DFT results

With DFT (r2SCAN), we obtain for a Ga atom (bonded to 4 O; 2.67 Å from the defect) at an O vacancy holding one H (charge +1; as H on metal; the missing O was bonded to 1 In and 2 Ga; nearest metals In at 2.0 Å, Ga at 2.7 Å, Ga at 2.9 Å, Zn at 3.2 Å and Zn at 3.3 Å) in reduced-density amorphous InGaZnO₄ (ρ = 4.75 g cm⁻³) (remark: such values missed their lab check; a learned potential made the glass; includes a lasting rearrangement of the glass) a quadrupole coupling C_Q of ⁷¹Ga of 27.3 MHz and a field-gradient asymmetry η of 0.41.